Simulation summary

As dangling bond (backed by one As, one Ga and one In) with added Cl near the interface of Al2O3 on As-terminated In0.5Ga0.5As(001), 0.9 Å beneath the top (001) surface of In0.5Ga0.5As, As-terminated, in contact with Al2O3, interface 1
functional: HISS
remark: one site in one model; shallow levels aren't counted; a lower structure may be missing; the passivant doesn't stay bonded at the defect; the defect moves or rebonds away from this site
stable charge with the Fermi level at the VBM of In0.5Ga0.5As: -1 e
stable charge with the Fermi level at the CBM of In0.5Ga0.5As: -2 e

H interstitial in 3:1:1 (In:Ga:Zn) amorphous In-Ga-Zn oxide, simulation cell of 168 atoms, sample ID 8
functional: DD-PBE0
remark: a learned potential made the glass; not checked against measurements
transition level below conduction band (+1/-1, between each charge's most stable site, counting only the hydride at -1): -0.95 eV
transition level below conduction band (+1/-1, between each charge's most stable site): -0.61 eV

Ru [P63/mmc], Cr on Ru's site at the top of the slip by 1/3[-12-10] on (10-10)
functional: DFT (r2SCAN)
Bader charge of Cr (on the site nearest the fault plane): 0.87 e
distance from Cr to its nearest atom (on the site nearest the fault plane): 2.535 Å
Bader charge of Cr (far from the fault): 0.85 e
distance from Cr to its nearest atom (far from the fault): 2.631 Å
relaxation volume (far from the fault): -0.9 Å³

gaseous GeCl3(Me-amd), name: trichloro(N,N'-dimethylacetamidinato)germane
functional: r2SCAN-D4//ωB97X-D3(BJ)
remark: not checked against measurements
vertical ionization energy: 8.52 eV
adiabatic ionization energy: 8.14 eV
adiabatic electron affinity: 1.35 eV
anion vertical detachment energy: 2.80 eV

O vacancy in the vicinity of the a-In3GaZn2O8/a-HfO2 interface, 1.2 Å into the amorphous HfO2 from interface 2, total charge +1, reaction: H in the O vacancy → the vacancy + H on a nearby anion
functional: r2SCAN + transition-state theory with a kT/h prefactor
remark: one path at one site in one model; not checked against measurements
log10 of the zero-point-corrected forward rate per second (at 125 °C): -7.6
log10 of the zero-point-corrected forward rate per second (at 400 °C): 1.0

gaseous GeOBr, name: bromooxogermanium
functional: CCSD(T)//ωB97X-D3(BJ)
remark: not checked against measurements
vertical ionization energy: 10.13 eV
adiabatic ionization energy (the cation is rearranged): 8.90 eV
vertical electron affinity: 3.17 eV
adiabatic electron affinity: 3.61 eV
anion vertical detachment energy: 3.94 eV

free pair of neutral boron and lutetium atoms, lowest-energy state found, with respect to the isolated atoms
functional: scalar-relativistic CCSD(T)
remark: not checked against measurements
interaction energy (1.1 Å apart): 24.21 eV
interaction energy (1.2 Å apart): 15.15 eV
interaction energy (1.3 Å apart): 9.658 eV
interaction energy (1.4 Å apart): 6.157 eV
interaction energy (1.5 Å apart): 3.820 eV
interaction energy (1.6 Å apart): 2.244 eV

gaseous RuEt⁺, triplet, rearranged, cation of: ethylruthenium
functional: r2SCAN-D4//ωB97X-D3(BJ)
remark: the singlet is spin-contaminated, so the true gap is probably about twice this
electronic energy of the singlet relative to the triplet: 0.41 eV

gaseous Ta(OMe)2, name: dimethoxotantalum
functional: ωB97M-V//ωB97X-D3(BJ)
remark: not checked against measurements; a ground state's spin is unsure
vertical ionization energy: 6.95 eV
adiabatic ionization energy: 6.71 eV
vertical electron affinity: 0.17 eV
adiabatic electron affinity: 0.29 eV
anion vertical detachment energy: 0.38 eV

α-cristobalite SiO2 cut along the (101) plane and hydroxylated to 4.9 Q³ Si–OH groups per nm², etch step (*O)Si(OH)3 + H2O(g) → *OH + Si(OH)4(g) (H2O breaking the last Si-O back bond; once the site has reacted with 2 H2O), simulation cell of 1.63 nm²
functional: r2SCAN+rVV10
remark: charges from the smooth valence density
Bader charge of the reacting Si atom at the transition state: 3.20 e
Bader charge of the reacting H atom at the transition state: 0.71 e

gas-phase reaction MoOCl4 + cyclo[OSiH2OSiH2OSiH2] → MoO(OSiH2OSiH2OSiH2Cl)Cl3, second reactant: a molecular model of a siloxane ring of three Si; surface modeled: silica
functional: transition-state theory with Eckart tunneling on ωB97M-V//ωB97X-D3(BJ)
remark: not checked against measurements
log10 of the reaction probability per collision (100 °C, high-pressure limit): -14.8
log10 of the reaction probability per collision (200 °C, high-pressure limit): -12.9
log10 of the reaction probability per collision (300 °C, high-pressure limit): -11.6
log10 of the reaction probability per collision (400 °C, high-pressure limit): -10.6

LuPdIn [P-62m, no. 189]
functional: RPBE + Boltzmann transport
remark: the same calculation in r2SCAN missed its lab check
electron mean free path at 295 K, as ρλ over the phonon-limited resistivity (along a): 3.81 nm
electron mean free path at 295 K, as ρλ over the phonon-limited resistivity (along c): 3.79 nm
current-weighted electron mean free path at 295 K (along a): 4.95 nm
current-weighted electron mean free path at 295 K (along c): 4.47 nm

Rh2Si(011) surface [Pnma, no. 62], outer planes as cut: Rh2/Si2/Si2/Rh2 at depths of 0.0/0.1/1.1/1.3 Å, axes: 5.5 × 3.9 × 7.4 Å
functional: RPBE//rev-vdW-DF2
remark: not checked against measurements
work function: 4.24 eV

hydroxylated monoclinic HfO2(-111), with 2.3 terminal OH and 2.3 bridging OH per nm², band of the antisymmetric N-C stretch of CH3 bonded to N (mixed with the rock of CH3 bonded to N; skeletal bend at Si bonded to two C, N and O; one mode per cell) at the reacting site after the step O-H* + SiMe2(NMe2)2 → O-SiMe2(NMe2)* + HNMe2, 1.3 nm² cell
functional: r2SCAN+rVV10
remark: not checked against measurements; the product may have lower forms
infrared intensity (per cell, field normal to the surface): 0.6 km/mol

amorphous phase of In-Ga-Zn-O with 4:1:1 cation stoichiometry, In atom (neighbours O at 2.06, 2.09, 2.11, 2.13 and 2.21 Å; nearest metal Ga at 3.13 Å; 2.48 Å from the defect) at an O vacancy (charge +2; the missing O was bonded to 3 In and 1 Ga; nearest metals Ga at 2.1 Å, In at 2.5 Å, In at 2.5 Å, In at 2.6 Å and Zn at 2.8 Å)
functional: HSE06 ΔSCF on r2SCAN geometries
remark: not checked against measurements; a learned potential made the glass; without the cell's charged background, about 0.2 eV higher per unit of positive charge
core-level In 3d binding-energy shift (relative to its element's mean in the defect-free film): 0.31 eV

yttrium and niobium co-doped ZrO2, monoclinic P21/c polymorph, 3.12% and 3.12% of cation sites respectively, relaxed lattice parameters and positions (zero stress), one Zr30YNbO64 SQS, no configurational averaging
functional: hybrid DFT (HSE06)
remark: not checked against measurements
theoretical band gap (counting any defect levels): 4.63 eV